## gaseous TiF4(SMe2)
PBE0-D3(BJ) results
shortest Ti-F bond in the coordination sphere of the central atom: 1.756 Å
longest titanium-fluorine distance from centre to ligand: 1.766 Å
d(Ti-S), centre to ligand: 2.720 Å
central Ti atomic charge from intrinsic atomic orbitals: 1.72 e
QTAIM charge on the central Ti: 2.46 e

## gaseous TiF4(SMe2)⁻, doublet, anion of: (dimethyl sulfide)tetrafluorotitanium
ωB97X-D3(BJ) results
minimum center–ligand bond length r(Ti–F): 1.874 Å
longest center-to-ligand Ti–F distance: 1.907 Å
titanium–sulfur distance: 2.783 Å
smallest angle subtended at titanium by two bonded fluorine atoms: 98 °
θ_max(F–Ti–F): 135 °
min ∠F-Ti-S: 79 °

## gaseous TiF4(PH3)⁺, doublet, in loosely held pieces, cation of: tetrafluoro(phosphine)titanium
ωB97X-D3(BJ) results
smallest Ti–F separation: 1.723 Å
titanium–phosphorus distance: 4.206 Å

## gaseous TiF4(CO)⁻, doublet, anion of: carbonyltetrafluorotitanium
ωB97X-D3(BJ) results
minimum center–ligand bond length r(Ti–F): 1.872 Å
longest center-to-ligand Ti–F distance: 1.888 Å
titanium–carbon distance: 2.745 Å
min ∠C-Ti-F: 74 °
largest carbon–titanium–fluorine bond angle: 172 °
smallest angle subtended at titanium by two bonded fluorine atoms: 100 °